Calculated properties

compound	case	functional	remark	adsorption energy before reaction (negative if bound) [eV]	reaction energy (from the separated reactants to the product) [eV]
Si(100)-(2×1), with one F on each dimer atom	etch step F2(g) → F (on a further Si) + F (on the site's own Si and its neighbour Si), with the surface's Si-Si parted (the first reaction of F2 near the Si-O back bond of (*O)(*Si)(*SiF)SiF; O inserted in one of its back bonds), 1.18 nm² cell	r2SCAN+rVV10	not checked against measurements	-0.18	-6.89